a single Pt adatom on Au(111) | r2SCAN+rVV10 | adatom–Au bond length (shortest) at the most stable site 2.58 Å | perpendicular height over the clean surface's highest atom, in the most favorable site 1.79 Å | Bader charge at the most stable site -0.15 e | magnitude of the Hirshfeld atomic spin population N↑ − N↓ of the adatom at the minimum-energy site 0.00 μ_B | E(hcp) − E(fcc) 0.128 eV